{"compound": "fluorinated (-111) surface of monoclinic ZrO2 with 18.0 F atoms per nm²", "system": "reaction Zr(py)2* + 4 F* → Zr vacancy + ZrF4(py)2(g) (py = pyridine) at a top Zr atom (originally bonded to 6 F; already out on the surface, 6.4 Å from its lattice site), 1.33 nm² supercell with the surface rebuilt", "method": "r2SCAN+rVV10", "remark": "not checked against measurements; crowded by its periodic images; includes a rearrangement of the surface; the surface has many rebuilt forms, and lower ones may exist; the surface is metastable, as it has a lower form", "etch product desorption energy [eV]": 3.94}
{"compound": "alpha-AlF3 (01-12), 6-fold coordinated site", "system": "reaction Al(C2H5)3* → Al vacancy + Al(C2H5)3(g) at a top Al atom (originally bonded to 6 F), 1.92 nm² slab cell", "method": "ωB97M-V//r2SCAN+rVV10", "remark": "not checked against measurements; a state may be metastable", "etch product desorption energy [eV]": 2.91}
{"compound": "HfF4(100) surface with one added formula unit of HfF4", "system": "reaction HfH2* + 2 F* → HfH2F2(g) at the added Hf atom (originally bonded to 6 F), 1.52 nm² slab cell", "method": "RPBE//r2SCAN+rVV10", "remark": "not checked against measurements", "etch product desorption energy [eV]": -0.14}